- Si-I, sulfur–carbon complex (S_Si–C_Si), charge +1, spin 1/2, about C3v symmetry, nucleus: Si with 4 Si at 2.35 to 2.36 Å, 5.53 Å from the atom with the most spin, mean of 3 alike: HSE06 (remark: sensitive to the k-mesh; rough, as it's sensitive to the k-mesh; the isotropic part lacks core polarization) isotropic hyperfine constant a(²⁹Si) -8.71 MHz, anisotropic HF interaction constant b for ²⁹Si (defined by A∥ = a + 2b) -1.91 MHz